{"compound": "hexagonal Ni3InSn2", "space_group": "P6/mmm", "method": "vdW-DF-cx", "density of states N(E) averaged over approximately EF ± 0.2 eV [states/eV per atom]": 0.404, "VRH shear modulus G [GPa]": 54.92, "isotropic Young's modulus in the Voigt–Reuss–Hill (VRH) scheme [GPa]": 142.6, "elastic stiffness constant C11 [GPa]": 183.7, "elastic stiffness constant C12 [GPa]": 90.15, "elastic stiffness constant C13 [GPa]": 67.81}
{"compound": "trigonal V2SSeTe2", "space_group": "P3m1", "method": "BEEF-vdW", "volume per atom [Å^3/atom]": 23.8}
{"compound": "Pt3Pd2Cu", "space_group": "P-3m1", "method": "HSE06", "E_form [eV per atom]": -0.10}
{"compound": "Sr2IrAgC", "space_group": "P4/mmm", "method": "r2SCAN", "E_form [eV per atom]": -0.30}